Calculated properties

[HSE06] sinoite (Si2N2O), oxygen–silicon divacancy (V_{O}–V_{Si}), charge -1, spin 1/2, about C1 symmetry, nucleus: N with 2 Si at 1.63 Å, 2.98 Å from the atom with the most spin: isotropic ¹⁴N hyperfine coupling a = 17.9 MHz, axial ¹⁴N hyperfine coupling b (A∥ = a + 2b) = 3.12 MHz, quadrupole coupling eQVzz/h of ¹⁴N = -1.32 MHz, field-gradient asymmetry η = 0.52, net spin on the atom (in its Voronoi cell) = 0.063 electrons, net s spin on the atom (in its PAW sphere) = 0.007 electrons